An O atom (bonded to 1 Ga and 2 Zn; to 1 Ga and 3 Zn without the defect; 3.54 Å from the defect) at an O vacancy (charge +2; the missing O was bonded to 1 Ga and 3 Zn; nearest metals Ga at 2.3 Å, Zn at 2.6 Å, Zn at 3.1 Å, Zn at 3.5 Å and Ga at 3.6 Å) in InGaZnO₄ in a low-density amorphous state at 5.53 g/cm³ was studied in LAK on r²SCAN geometries (remark: such values missed their lab check; a learned potential made the glass), where its ¹⁷O C_Q equals -2.97 MHz.